We ran B3LYP-D4/C-PCM on the TS of H3O⁺-assisted aqueous acid hydrolysis of the Cd–S bond in the Cd(OH)(H2O)2–SH cluster model of CdS (3 further explicit waters, etchant at 1 mol/L, hydrolysis; at this point: 2 Cd-O bonds form and Cd-S breaks) and found that its Cd–S distance to the leaving group is 3.284 Å and its imag. freq. (abs. value) is 74 1/cm.